Computed values

* In2BiSbSe4 (No. 10), +1.6% (001) biaxial strain, out-of-plane dimension fixed: DFT-PBEsol (remark: doubtful) E_strained − E_unstrained 4.488 meV/atom